Simulation summary

We ran r²SCAN+rVV10 on a freestanding sheet of GeMnSe4 in P2/m, No. 10 (2-layer) and found that its cleavage energy is 0.31 J/m2.

When Rh substituting for Mo in 3R-MoS2 in R3m (7.69% Rh) is calculated with PBEsol+SOC, the net spin moment of the cell is 2.959 μB, the largest spin moment on one atom is 0.609 μB and the largest orbital moment on one atom, in size is 0.010 μB.

When InGa4Sb5 (indium gallium antimonide) in I-4, No. 82 is calculated with MACE-MPA-0 (machine-learned potential), the shear modulus (Hill average) is 23.91 GPa, the Young's modulus (Hill average) is 61.40 GPa, the elastic constant C11 is 73.30 GPa, the elastic constant C12 is 30.73 GPa, the elastic constant C13 is 37.93 GPa and the elastic constant C33 is 66.85 GPa.

We ran GGA-PBEsol on TiCoAl in P63/mmc and found that its volume is 13.3 Å³/atom.

We ran GGA-PBEsol on Cd substituting for Ca in CaMnF5 in C2/c (1 in 4) (remark: not the ground state) and found that its net spin moment of the cell is 16 μB and its largest spin moment on one atom is 3.312 μB.

We ran HSE on a (100)-oriented intermetallic CaAu2GaAl surface in I-4m2, No. 119 (8.3 Å thick layer) and found that its calculated band gap is 0.00 eV.

We ran r²SCAN on Sc3RhNi2Si3 (scandium rhodium nickel silicide) in Amm2, No. 38 and found that its density is 5.387 g/cm³, its mean distance to the nearest neighbour is 2.534 Å, its lattice constant a is 3.880 Å, its lattice constant b is 10.87 Å, its lattice constant c is 6.425 Å and its mean distance from Si to its 9 nearest neighbours is 2.603 Å.

We ran GGA-PBEsol on a (11-20)-oriented intermetallic Sc4Au3In surface in R-3m, No. 166 (4.8 Å thick layer) and found that its work function is 3.86 eV.

When a neutral native lanthanum interstitial in La4InGe (lanthanum indium germanide) in P2_1/m, No. 11 (relative to the pure elements, supercell of 24 atoms) is calculated with r²SCAN, the defect formation energy is 0.72 eV.

We ran r²SCAN on TaV2Ni in Ama2 and found that its mean distance from V to its 14 nearest neighbours is 2.782 Å.

When the (11-20) facet of CsYMnBr6 (cesium yttrium manganese bromide) in P312, No. 149 (7.0 Å thick layer) is calculated with HSE, the net moment is 0.56 μB/atom.

When the (100) surface of IrIn3 in Pnma (7.5 Å film) is calculated with HSE (remark: doubtful: it includes the strain energy of another functional's geometry), the surface energy is 1.08 J/m2.

We ran rev-vdW-DF2 on a bismuth atom occupying a selenium lattice site in 2H-NbSe2 (1/36 substitution) (remark: doubtful: it includes the strain energy of another functional's geometry) and found that its substitution energy is 1.76 eV.

When a (110)-oriented intermetallic IrRhNi2Al4 surface in P4/mmm, No. 123 (4.1 Å thick layer) is calculated with HSE, the work function is 4.89 eV.

When Ba3Bi4O12 (barium bismuth oxide) in Im-3, No. 204 is calculated with rev-vdW-DF2, the density of states within about 0.4 eV of the Fermi level is 0.090 states/eV per atom.

When a freestanding sheet of MnCoO4 (manganese cobalt oxide) in C2/m, No. 12 (layer count 1) is calculated with PBEsol+DMFT, the calculated band gap is 0.43 eV.

When a freestanding sheet of GeI2 in P6_3mc, No. 186 (4-layer) is calculated with rVV10, the electron affinity is 4.07 eV.

We ran r²SCAN+SOC on a (100)-oriented GeO4Ti surface in I-4m2, No. 119 (5.6 Å thick layer) and found that its calculated band gap is 2.72 eV.

When Rb3K3Cd6As5P in P31m is calculated with r²SCAN, the volume is 30.6 Å³/atom.

When the (111) surface of Cs2PoAt6 in Fm-3m (13.8 Å film) is calculated with r²SCAN+D3(BJ) (remark: doubtful: it includes the strain energy of another functional's geometry), the surface energy is 0.12 J/m2.

When a (10-10)-oriented intermetallic Zr3NiCu2Al3 surface in P-62m, No. 189 (11.2 Å thick layer) is calculated with SevenNet-l3i5 (machine-learned potential), the surface energy is 1.71 J/m2.

When Cs3RbRhO4 (cesium rubidium rhodium oxide) in Cm, No. 8 is calculated with HSE, the volume is 24.3 Å³/atom.

We ran r²SCAN+SOC on Ca3PdGa3Ge2 (calcium palladium gallium germanide) in P-62m, No. 189 and found that its energy of formation is -0.69 eV/atom.

When a neutral molybdenum vacancy defect in Ta2WMoN4 (tantalum tungsten molybdenum nitride) in P2/m, No. 10 (32-atom simulation cell) is calculated with PBEsol+DMFT, the largest lasting moment of a d shell in the paramagnet is 0.135 μB and the largest instantaneous moment of a d shell is 1.651 μB.